First-principles data

At the r2SCAN-D4//ωB97X-D3(BJ) level, the ligand-exchange pathway from ReF6 + SiH(CH3)3 to ReHF5 + SiF(CH3)3 in the gas phase (remark: not checked against measurements; strong spin-orbit coupling is left out) shows an enthalpy change of the reaction at 298 K of -52.1 kJ mol⁻¹.

According to r2SCAN, a Mg substitutional on Hf paired with a Zr substitutional on Hf (MgHf–ZrHf) in monoclinic HfO2 in P2_1/c, #14 (in the q = -2 charge state) (remark: such values missed their lab check) has an initial-state O 1s core-level binding energy shift relative to the pristine crystal for an atom 3.1 Å from the defect center of -0.90 eV, an initial-state O 1s core-level binding energy shift relative to the pristine crystal for an atom 3.3 Å from the defect center of -0.87 eV, an initial-state O 1s core-level binding energy shift relative to the pristine crystal for an atom 3.7 Å from the defect center of -0.81 eV, an initial-state O 1s core-level binding energy shift relative to the pristine crystal for an atom 3.8 Å from the defect center of -0.36 eV, an initial-state ΔEB(O 1s), defective minus perfect crystal, for a single atom 4.1 Å from the defect centre (lower signed value of 2 site types there) of -0.67 eV and an O 1s BE(defective) − BE(pristine), initial state only, single atom, higher-valued of 2 kinds of site at 4.1 Å from the defect centre of -0.39 eV.

At the r2SCAN-D4//ωB97X-D3(BJ) level, the gas-phase dissociative ionization e⁻ + AsH(NEt2)2 → AsH(NEt2) + NEt2⁺ (rearranged) + 2 e⁻ (remark: not checked against measurements) shows a thermochemical onset at 0 K of 7.17 eV.

According to BEEF-vdW on rev-vdW-DF2 geometries, an ordered monolayer of the alcohol C8H18O (R-OH → RO* + H*, R = octyl, H* on a surface anion) on bare hexagonal La2O3(0001) (remark: this kind of calculation missed its lab check; at one density or more, includes a rearrangement of the surface) has a most favourable monolayer density in terms of energy per molecule (of 2.99, 3.74 and 4.99) of 2.99 molecules/nm².